Formula	Symmetry	Case	Functional	Remark	Result
the reaction 16/3 Al3Sc(s) + [Sc(N(CH3)2)3]2(g) → 4 Al4C3(s) + 4/3 ScH2(s) + 6 ScN(s) + 50/3 H2(g)	-	-	RPBE//rev-vdW-DF2	this method missed its lab check, putting depositions too far uphill	electronic reaction energy -5.97 eV; reaction free energy with each gas at 1 bar (200 °C) -17.51 eV; reaction free energy with each gas at 1 bar (300 °C) -19.07 eV; reaction free energy with each gas at 1 bar (400 °C) -20.67 eV
0.25 ML O(fcc)/Ir(111)-(2×2)	-	F atom (bonded to Ir of the surface; accepting an H bond from O) of reacted HF (split into F (on Ir) and H (on O)), at a coverage of 0.98/nm²	r2SCAN ΔSCF on r2SCAN+rVV10 geometries	its lab check passed, but had no case like this; other products may be lower	core-level F 1s binding energy (from the Fermi level, calibrated to one measured line) 682.42 eV
SiC (carborundum)	P6_3mc	shear displacement of 1/3[-1100] across the (0001) slip plane, 4H polytype, glide-set plane, hole-doped to a carrier density of 2×10²⁰ cm⁻³	HSE06 on r2SCAN geometries	not checked against measurements	unstable stacking fault energy (relaxed only along the normal) 3044 mJ/m²; fault energy after the whole slip (relaxed only along the normal) 14.1 mJ/m²
surface reaction cyclo[C(CHCH3)CHCHCHCH](ads) → cyclo[C(CHCH2)CHCHCHCH](ads) + H(ads) on Ru(10-11)	-	-	harmonic transition-state theory on rev-vdW-DF2	this method missed its lab check on barriers	log10 of the forward rate constant in s⁻¹ (200 °C) 10.7; log10 of the forward rate constant in s⁻¹ (300 °C) 11.1; log10 of the forward rate constant in s⁻¹ (400 °C) 11.4; log10 of the backward rate constant in s⁻¹ (300 °C, per site at unit coverages) 6.4; log10 of the reaction probability per collision from the gas (300 °C) 0.0